Calculated properties

Task: estimate the harmonic transition-state theory on r²SCAN+rVV10//rev-vdW-DF2 result for the reaction Al(N(CH3)2)(iPr-amd)* → Al(iPr-amd)* + N(CH3)2* on Al/Co-terminated CoAl(110) (iPr-amd: N,N'-diisopropylacetamidinate) (remark: the same calculation in rev-vdW-DF2 missed its lab check on barriers; the slab's lower magnetic state isn't used).
Answer: log10(k_f/s⁻¹) at 200 °C 6.7, log10(k_f/s⁻¹) at 300 °C 7.7, log10(k_f/s⁻¹) at 400 °C 8.5 and log10 of the backward rate constant in site⁻¹ s⁻¹ at 300 °C and unit coverages 5.9

Task: estimate the harmonic transition-state theory on rev-vdW-DF2 result for CHNH(ads) → CNH(ads) + H(ads) on the Ru(10-11) surface (remark: this method missed its lab check on barriers).
Answer: log10(k_f/s⁻¹) at 200 °C 7.0, log10(k_f/s⁻¹) at 300 °C 8.2, log10(k_f/s⁻¹) at 400 °C 9.0 and log10 of the backward rate constant in site⁻¹ s⁻¹ at 300 °C and unit coverages 5.9

Task: estimate the harmonic transition-state theory on optB88-vdW//rev-vdW-DF2 result for the reaction MoHCp(CO)3* → MoHCp(CO)2* + CO* on Mo(110) (remark: the same calculation in rev-vdW-DF2 missed its lab check on barriers; it probably has a faster way to split).
Answer: log10(k_f/s⁻¹) at 200 °C 12.4, log10(k_f/s⁻¹) at 300 °C 12.5, log10(k_f/s⁻¹) at 400 °C 12.5, log10 of the backward rate constant in site⁻¹ s⁻¹ at 300 °C and unit coverages 6.1 and log10 of the reactive uptake coefficient per gas-surface collision at T = 300 °C 0.0

Task: estimate the harmonic transition-state theory on r²SCAN+rVV10//rev-vdW-DF2 result for the reaction Sc(CH3CH(CH2)CH3)Cp2* → Sc(CH3C(CH2)CH3)Cp2* + H* on Al/Sc-terminated Al3Sc(111) (remark: the same calculation in rev-vdW-DF2 missed its lab check on barriers; a pose with a barely broken bond is lower).
Answer: log10(k_f/s⁻¹) at 200 °C 9.0, log10(k_f/s⁻¹) at 300 °C 9.9 and log10(k_f/s⁻¹) at 400 °C 10.5